Crystal; Symmetry; Functional; Result
KAuS2; Pbam, No. 55; r2SCAN; compression modulus 26 GPa
FeIr3; Cmmm, No. 65; r2SCAN; mean atomic volume 13.8 A^3/atom
Tl2AuNbO4; Amm2; r²SCAN+rVV10; net magnetic moment μ 0.00 μ_B/atom
BC2N; R3m, No. 160; r2SCAN; "crystallographic density Dx 3.48 g/cm³; E_hull (compound itself excluded from the hull) 281 meV per atom; cohesive energy 6.96 eV/atom"